- α-FeSO4 in Cmcm: PBEsol+DMFT largest persistent d-electron local moment in the paramagnet 3.867 μ_B, largest instantaneous d-shell magnetic moment 3.885 μ_B
- Cu3NiCo6 in #156: PBEsol+DMFT largest persistent d-electron local moment in the paramagnet 0.907 μ_B, largest instantaneous d-shell magnetic moment 1.618 μ_B
- VHf2Se6 in #148: PBEsol+DMFT largest persistent d-electron local moment in the paramagnet 1.337 μ_B, largest instantaneous d-shell magnetic moment 2.088 μ_B, QP mass enhancement 2.189
- Rb2PdH4 in I4/mmm, (100) surface, 12.0 Å film: PBEsol+DMFT largest persistent d-electron local moment in the paramagnet 0.000 μ_B, largest instantaneous d-shell magnetic moment 0.660 μ_B
- CoFeMnV (110) surface in #216, 6.0 Å film: PBEsol+DMFT largest persistent d-electron local moment in the paramagnet 3.400 μ_B, largest instantaneous d-shell magnetic moment 3.593 μ_B
- Ga4Co3Mn (110) surface in #123, 5.9 Å film: PBEsol+DMFT largest persistent d-electron local moment in the paramagnet 3.197 μ_B, largest instantaneous d-shell magnetic moment 3.418 μ_B
- Co5Fe3Mn3Si5 in #160: PBEsol+DMFT largest persistent d-electron local moment in the paramagnet 3.190 μ_B, largest instantaneous d-shell magnetic moment 3.412 μ_B
- epsilon-Fe3Ge, Mn_Fe, 1 in 18: PBEsol+DMFT largest persistent d-electron local moment in the paramagnet 2.119 μ_B, largest instantaneous d-shell magnetic moment 2.734 μ_B
- TiZrSi4 (100) surface in #51, 3.6 Å film: PBEsol+DMFT largest persistent d-electron local moment in the paramagnet 0.212 μ_B, largest instantaneous d-shell magnetic moment 1.656 μ_B, QP mass enhancement 1.109
- SnMnNa2Se4 in #82: PBEsol+DMFT largest persistent d-electron local moment in the paramagnet 4.784 μ_B, largest instantaneous d-shell magnetic moment 4.807 μ_B
- C15 Co2Ta, Al_Co, 1 in 16: PBEsol+DMFT largest persistent d-electron local moment in the paramagnet 0.247 μ_B, largest instantaneous d-shell magnetic moment 1.499 μ_B
- V6GeAs in #200: PBEsol+DMFT largest persistent d-electron local moment in the paramagnet 0.220 μ_B, largest instantaneous d-shell magnetic moment 1.872 μ_B, QP mass enhancement 1.290
- cobalt metagermanate in #15: PBEsol+DMFT largest persistent d-electron local moment in the paramagnet 2.888 μ_B, largest instantaneous d-shell magnetic moment 2.908 μ_B
- PtCoMn6 in #123: PBEsol+DMFT largest persistent d-electron local moment in the paramagnet 1.961 μ_B, largest instantaneous d-shell magnetic moment 2.727 μ_B
- Ni2MgAsO6 in #146: PBEsol+DMFT largest persistent d-electron local moment in the paramagnet 1.691 μ_B, largest instantaneous d-shell magnetic moment 1.821 μ_B
- VGeSb in #129: PBEsol+DMFT largest persistent d-electron local moment in the paramagnet 0.170 μ_B, largest instantaneous d-shell magnetic moment 1.865 μ_B, QP mass enhancement 1.248
- Al3Cu2NiY3 in #157: PBEsol+DMFT largest persistent d-electron local moment in the paramagnet 0.048 μ_B, largest instantaneous d-shell magnetic moment 0.991 μ_B
- Fe6MgGe4, (0001) thin film, about 13 Å thick (on the ordered crystal's own axes): PBEsol+DMFT largest persistent d-electron local moment in the paramagnet 1.641 μ_B, largest instantaneous d-shell magnetic moment 2.261 μ_B, QP mass enhancement 3.491
- RuYP in #189: PBEsol+DMFT largest persistent d-electron local moment in the paramagnet 0.099 μ_B, largest instantaneous d-shell magnetic moment 1.463 μ_B
- MnCr2V (110) surface in #216, 4.0 Å film: PBEsol+DMFT largest persistent d-electron local moment in the paramagnet 3.883 μ_B, largest instantaneous d-shell magnetic moment 4.062 μ_B
- CoPb2TeO6 in #12, V_O^{×} (site 2 of 2), 30-atom cell: PBEsol+DMFT largest persistent d-electron local moment in the paramagnet 2.881 μ_B, largest instantaneous d-shell magnetic moment 2.908 μ_B
- Co2Sr3O4Cl2 (101) surface in #139, 7.6 Å film: PBEsol+DMFT largest persistent d-electron local moment in the paramagnet 2.872 μ_B, largest instantaneous d-shell magnetic moment 2.904 μ_B
- Fe2NbTe3 in #11, ultrathin sheet, 2 layers: PBEsol+DMFT largest persistent d-electron local moment in the paramagnet 2.354 μ_B, largest instantaneous d-shell magnetic moment 2.621 μ_B
- WCo5Si4 in #123: PBEsol+DMFT largest persistent d-electron local moment in the paramagnet 0.256 μ_B, largest instantaneous d-shell magnetic moment 1.373 μ_B, QP mass enhancement 1.425